Computed values

Formula; System; Method; Remark; Result
interstitial F in amorphous InGaZnO4 (cooled at 3 K/ps); at a site where it rests at charge -1 as a fluoride ion, with F bonded to Zn at 2.01 Å, In at 2.10 Å, Zn at 2.44 Å, Fermi level at the conduction band minimum, against ½F2; DD-PBE0; "a learned potential made the glass; not checked against measurements; one site in one model"; energy required to form the defect in charge state -1 -3.59 eV
tmm adsorbed on Ru(0001) precovered with 9.8 O per nm²; 1.02 nm² cell, tmm: trimethylenemethane; rev-vdW-DF2; this method missed its lab check on clean surfaces; "energy of formation from CH₄(g) and H₂(g) 2.49 eV; adsorption energy difference from the bare surface (positive if weaker) 0.40 eV"
Mo((CH3)3CN)(N(CH3)2) adsorbed on Mo(111); -; RPBE//rev-vdW-DF2; the same calculation in rev-vdW-DF2 missed its lab check; formation energy relative to Mo(s), CH₄(g), NH₃(g) and H₂(g) 4.43 eV
CH2C(CH)O adsorbed on Ir(111); -; RPBE//rev-vdW-DF2; the same calculation in rev-vdW-DF2 missed its lab check; ΔE_form with CH₄, H₂O and H₂ gases as the energy reference 4.44 eV
CHOH adsorbed on Rh(211); -; optB88-vdW//rev-vdW-DF2; "the same calculation in rev-vdW-DF2 missed its lab check; some starts fell apart, so it may be short-lived"; ΔE_form with CH₄, H₂O and H₂ gases as the energy reference 0.75 eV